Computed values

PET-OMAD-S (machine-learned potential) gives R8 silicon (-1% uniaxial strain along [0001]) an E<sub>strain</sub> of 0.625 meV atom⁻¹ and a stress along the uniaxial loading direction (positive for tension) of -0.784 GPa. PET-OMat-S (machine-learned potential) gives NiCoFe<sub>6</sub> (space group Amm2, No. 38) (+1% biaxial strain in the (001) plane) an E<sub>strain</sub> of 2.165 meV atom⁻¹ and an average in-plane stress (tensile positive) of 2.959 GPa. PET-OMAD-S (machine-learned potential) gives ordered SnPtS<sub>3.5</sub>Se<sub>0.5</sub> (space group Cm, No. 8) (-3% uniaxial strain along [010], other dimensions held) an E<sub>strain</sub> of 5.341 meV atom⁻¹ and a stress along the uniaxial loading direction (positive for tension) of -2.651 GPa. SevenNet-0 (machine-learned potential) gives dichromium triselenide (space group R-3, No. 148) (+2.25% uniaxial strain along [0001], other dimensions held) an E<sub>strain</sub> of 2.326 meV atom⁻¹ and a stress along the uniaxial loading direction (positive for tension) of 1.619 GPa. SevenNet-0 (machine-learned potential) gives VMo<sub>2</sub>Ta<sub>3</sub>C<sub>6</sub> (space group Pm, No. 6) (-4.5% biaxial strain in the (100) plane) an E<sub>strain</sub> of 42.99 meV atom⁻¹ and an average in-plane stress (tensile positive) of -15.24 GPa. GFN1-xTB (tight binding) predicts that In<sub>3</sub>P<sub>2</sub>As (space group Imm2, No. 44) (+4.5% uniaxial strain along [100], other dimensions held) has an E<sub>strain</sub> of 15.56 meV atom⁻¹ and a stress along the uniaxial loading direction (positive for tension) of 3.991 GPa. SevenNet-0 (machine-learned potential) gives ordered ZnGa<sub>0.5</sub>Al<sub>1.5</sub>O<sub>4</sub> (space group Cm, No. 8) (+2.4% biaxial strain in the (100) plane, other dimensions held) an E<sub>strain</sub> of 14.74 meV atom⁻¹ and an average in-plane stress (tensile positive) of 8.974 GPa. PET-OMat-S (machine-learned potential) gives NiCoHfSi<sub>2</sub> (space group I-4m2, No. 119) (+2.4% biaxial strain in the (001) plane) an E<sub>strain</sub> of 9.298 meV atom⁻¹ and an average in-plane stress (tensile positive) of 4.270 GPa. rigid-ion Morse (force field) gives SnTiBa<sub>2</sub>O<sub>6</sub> (space group P4mm, No. 99) (+1% biaxial strain in the (001) plane, other dimensions held) (remark: doubtful) an E<sub>strain</sub> of 2.942 meV atom⁻¹ and an average in-plane stress (tensile positive) of 3.421 GPa. PET-OMat-S+D3(BJ) (machine-learned potential) gives HfSSe (space group P3m1, No. 156) (+3.6% shear strain between [11-20] and [1-100]) an E<sub>strain</sub> of 4.647 meV atom⁻¹ and a shear stress τ of 1.815 GPa. r²SCAN predicts that ordered Sn<sub>0.6</sub>Si<sub>0.4</sub> (space group Cm, No. 8) (-1% biaxial strain in the (001) plane) has an E<sub>strain</sub> of 2.148 meV atom⁻¹ and an average in-plane stress (tensile positive) of -1.206 GPa. GGA-PBE predicts that W<sub>3</sub>GeSi<sub>5</sub> (space group Cm, No. 8) (+1.5% shear strain between [001] and [010]) has an E<sub>strain</sub> of 1.935 meV atom⁻¹ and a shear stress τ of 2.927 GPa. GFN1-xTB (tight binding) predicts that Al2PAs (space group P3m1) (+2.4% shear strain between [0001] and [1-100]) has an E<sub>strain</sub> of 1.011 meV atom⁻¹ and a shear stress τ of 0.628 GPa. Stillinger-Weber (force field) predicts that a free-standing 2D crystal of ordered W<sub>0.5</sub>Mo<sub>0.5</sub>Se<sub>2</sub> (+2.4% uniaxial strain in its plane, at right angles to a shortest lattice vector) has an E<sub>strain</sub> of 6.281 meV atom⁻¹ and a uniaxial membrane stress (negative in compression) of 2.651 N/m. MACE-MPA-0 (machine-learned potential) gives ordered MgIn<sub>0.5</sub>Ga<sub>1.5</sub>O<sub>4</sub> (space group R-3m, No. 166) (+0.8% biaxial strain in the (0001) plane) an E<sub>strain</sub> of 1.395 meV atom⁻¹ and an average in-plane stress (tensile positive) of 2.430 GPa. PBE+D3(BJ) predicts that Mo<sub>3</sub>TaS<sub>6</sub>Se<sub>2</sub> (space group Pm, No. 6) (+2% biaxial strain in the (001) plane, other dimensions held) has an E<sub>strain</sub> of 10.75 meV atom⁻¹ and an average in-plane stress (tensile positive) of 4.755 GPa.